DFT-PBEsol run on Cu2SiO3 in Cmc2_1 (remark: doubtful) finished: hole mass (harmonic mean over directions) = 2.130 m_e
LAK run on Mg4ZrSnO8 in P2/m, +4.5% biaxial strain in the (001) plane (remark: doubtful) finished: hole mass (harmonic mean over directions) = 1.565 m_e
mBJ run on orthorhombic magnesium silicon nitride in Pna2_1, +1.6% biaxial strain in the (001) plane finished: hole mass (harmonic mean over directions) = 1.624 m_e
DFT-r2SCAN run on LiAu7O4 in C2/m finished: hole mass (harmonic mean over directions) = 0.324 m_e
DFT-PBEsol run on YGaN2 in R-3m finished: hole mass (harmonic mean over directions) = 0.671 m_e, shear modulus (Hill average) = 45.08 GPa, Young's modulus (Hill average) = 125.1 GPa, elastic constant C11 = 319.3 GPa, elastic constant C12 = 146.0 GPa
DFT-PBEsol run on ordered Al0.5In0.5GaO3 in R3 (remark: doubtful) finished: hole mass (harmonic mean over directions) = 1.458 m_e
DFT-PBEsol run on perovskite cesium cadmium fluoride, +1% biaxial strain in the (001) plane (remark: doubtful) finished: hole mass (harmonic mean over directions) = 0.971 m_e
DFT-r2SCAN run on ordered Sc0.125In0.5Al0.375N in Pm, on the lattice of ScGa4Al3N8 finished: hole mass (harmonic mean over directions) = 0.791 m_e
GLLB-SC run on inverse spinel MgGa2O4 in Imma, -0.8% uniaxial strain along [010] finished: hole mass (harmonic mean over directions) = 0.956 m_e
PBE+D3(BJ) run on WMo3S6Se2 in Pm, +1% uniaxial strain along [010] finished: hole mass (harmonic mean over directions) = 0.733 m_e, energy relative to the unstrained cell = 1.051 meV/atom, uniaxial stress, positive in tension = 2.021 GPa
DFT (LDA) run on boron nitride in P-6m2 (remark: doubtful) finished: hole mass (harmonic mean over directions) = 0.886 m_e
DFT (LDA) run on Mo2SeS3, sheet finished: hole mass (harmonic mean over directions) = 0.605 m_e